DFT results

## 6-cation-layer free-standing (100) slab of α-PbO2-structured TiO2 (Pbcn), Miller indices referred to a 4.5 × 5.5 × 4.9 Å cell, 3 H2O adsorbed per 27 Å² surface cell on each side
PBEsol on r²SCAN+rVV10 geometries results
remark: not checked against measurements; these methods wrongly put other TiO2 phases below rutile
relative energy (bulk P42/mnm rutile plus free H2O at 0 K taken as zero): -160.8 meV per cation
energy of the parent bulk crystal relative to bulk rutile (P42/mnm): -23.0 meV per cation